DFT results

Ta5NbN6 [Pm], neutral N vacancy (site 6 of 6), 24-atom cell, from the pure elements by r2SCAN => formation enthalpy 3.64 eV
GaP, (110) surface slab, ca. 8 Å thick, outermost phosphorus exchanged for nitrogen by PBEsol => average nearest-neighbor distance 2.051 Å, thickness between the outermost atoms 4.794 Å, distance from a substituted site to the nearest host atom in the film 1.910 Å
alpha-Si3N4, Sb_Si (site 2 of 2), on 1 of 12 sublattice sites by PBEsol => total magnetic moment per cell 0.995 Bohr magnetons, largest single-site spin moment (m_max) 0.204 Bohr magnetons
Co, (111) surface slab, ca. 10 Å thick, outermost cobalt exchanged for platinum by PBEsol => D(EF) 0.881 states/eV per atom, spin polarization P close to the Fermi level -65.54 %, largest single-site spin moment (m_max) 1.752 Bohr magnetons
(010)-oriented SiO2 surface [#33], 14.1 Å thin film by r2SCAN => CBM depth below vacuum 3.94 eV [measured: SiO2 (amorphous): electron affinity = 0.9 eV (298 K)]
GaTlTe2 [#140] by r2SCAN => elastic stiffness constant C44 13.52 GPa, Poisson's ratio (Voigt–Reuss–Hill average) 0.266, longitudinal acoustic velocity (polycrystalline average) 2.482 km s⁻¹, speed of sound (shear waves, polycrystal) 1.401 km s⁻¹, Debye characteristic temperature from elastic data 146.6 K [measured: Debye temperature = 155 K (TlSe type)]
Ga2SbBi [#122] by PBE => a 6.355 Å, lattice parameter c 12.56 Å
(110)-oriented Cu4NbTi surface [#38], 7.7 Å thin film by PBEsol => average nearest-neighbor distance 2.497 Å, height difference between the highest and lowest nuclei in the film 6.810 Å, shortest nearest-neighbor distance 2.445 Å
(100)-oriented Pt2GeSi surface [#31], 7.3 Å thin film by PBE => electron work function 4.75 eV
PtIrGe2 [#31] by MACE-MPA-0 (machine-learned potential) => B0 164 GPa
Sn2GeZnO4 [#6], nanosheet, 2 ML by HSE06@PBE (remark: doubtful) => E_vac − E_VBM 4.45 eV
V2MoO8, Hf substituting for V (site 2 of 2) in a sheet, 1 in 6 by HSE06 (remark: doubtful) => CBM depth below vacuum 6.80 eV
beta-InSe [#194] by PBE+D3(BJ) => a 4.033 Å, lattice parameter c 16.76 Å [measured: a = 4, c = 16.62 Å (β, exfoliated flakes, X-ray diffraction)]
BN, Ge substituting for B in a sheet, 1 in 16 by HSE06@PBE (remark: doubtful) => E_vac − E_VBM 5.79 eV
Ni2CoMn [#47] by PW91 => density of states within about 0.2 eV of the Fermi energy 0.806 states/eV per atom, ⟨vF⟩ 2.997 10⁵ m/s, spin polarization P close to the Fermi level -34.78 %, largest single-site spin moment (m_max) 3.301 Bohr magnetons
(001)-oriented Al2CuTi3 surface [#10], 6.8 Å thin film by PBEsol (remark: doubtful: it includes the strain energy of another functional's geometry) => surface formation energy 2.05 J m⁻²
(10-10)-oriented InSc2N3 surface [#164], 11.1 Å thin film by PBEsol => E_vac − E_VBM 3.74 eV
(11-20)-oriented ZnCd3MgTe5 surface [#160], 9.0 Å thin film by LAK => CBM depth below vacuum 3.35 eV
Mg2SSe [#166] by HSE06 => calculated maximum bandgap in the neighbourhood of the Fermi energy 2.811 eV, calculated HOMO-LUMO gap 2.811 eV
(010)-oriented Ag2W3 surface [#69], 4.4 Å thin film by PBEsol => surface formation energy 2.14 J m⁻²
CuAgInSn [P3m1], (11-20) surface, 6.4 Å film by PBEsol => average nearest-neighbor distance 2.634 Å, height difference between the highest and lowest nuclei in the film 4.663 Å, shortest nearest-neighbor distance 2.601 Å
Co2CaAs2 [#139] by PBE => net magnetic moment μ 0.26 μB per atom
Be2K2AsP [#187], Ge_As, on 1 of 4 sublattice sites by PBE (remark: doubtful: the moment doesn't fit the electron count, so bands are partly filled on this k-mesh) => total magnetic moment per cell 0.556 Bohr magnetons, largest single-site spin moment (m_max) 0.067 Bohr magnetons
WB4 [#71], V_B^0, 40-atom supercell, W-rich conditions by r2SCAN => formation enthalpy 2.16 eV